First-principles data

## hydroxylated (101) surface of α-cristobalite SiO₂, 4.9 OH nm⁻², all single silanols, reaction O-SiH3* + H2O2 → O-SiH2(OOH)* + H2 (co-reactant's ligand exchange; following O-H* + SiH3(NiPr2) → O-SiH3* + HNiPr2; the grafted Si is bonded to one O of the surface), 1.63 nm² cell
transition-state theory on ωB97M-V//r2SCAN+rVV10 results
remark: r2SCAN+rVV10 missed its lab check on barriers; a lower path may exist
log10[k(300 °C)/s⁻¹], starting from the adsorbed state: -0.7
log10[k(400 °C)/s⁻¹], starting from the adsorbed state: 1.0